First-principles data

PdMg2F6 (P-31m, trigonal) was studied in DFT-r2SCAN, where its compression modulus equals 97 GPa.
CuAs2 (P2_1/c, monoclinic) was studied in DFT-r2SCAN, where its compression modulus equals 76 GPa.
Within r2SCAN+rVV10, SnSbTe (R-3m, rhombohedral) is found to have a compression modulus of 20 GPa.
Pd5CoSi3 (Amm2, orthorhombic) was studied in DFT-PBEsol, where its compression modulus equals 192 GPa.